First-principles data

With rMS-RPBEl, we obtain for ordered LiGa0.5Al0.5Se2 (I-42m, tetragonal) (remark: doubtful) a hole effective mass mh* harmonically averaged over directions of 1.171 m0. With r²SCAN, we obtain for Hf2IrRu3Y2 (I4mm, tetragonal) a volume per atom of 18.3 Å^3/atom. Calculations on Al2GaN3 (I-4m2, tetragonal) (-2% isotropic strain within the (001) plane) with MS2 (remark: doubtful) yield a hole effective mass mh* harmonically averaged over directions of 0.570 m0. Calculations on BCo3Hf (Pm-3m, cubic) with MACE-MPA-0 (machine-learned potential) yield a polycrystalline longitudinal elastic wave velocity vl of 5.708 km/s, a shear sound speed (polycrystalline) of 3.096 km/s and a Debye temperature from elastic constants of 455.9 K. With SOGGA, we obtain for K5H4Cl (Immm) (on the lattice of Rb5H4Cl) a lowest zone-center optical phonon frequency (negative if imaginary) of 31.92 cm-1, an average high-frequency dielectric constant of 2.661 and a mean long-wavelength refractive index of 1.631. Calculations on indium monosulfide (Pnnm, orthorhombic) with PBEsol yield a static relative permittivity of 18.6. Calculations on Nb2Ti6VZn3 (Cmmm, orthorhombic) (-2.4% isotropic strain within the (001) plane) with r²SCAN yield a N(E) within ~0.4 eV of EF of 1.219 states/eV per atom, an E(ε) − E(0) of 8.427 meV atom⁻¹ and an average in-plane normal stress (+ tensile, − compressive) of -3.572 GPa. With WC, we obtain for AuIrTi4 (P4/mmm, tetragonal) (remark: doubtful: it includes the strain energy of another functional's geometry) a formation energy from the elements of -0.53 eV atom⁻¹.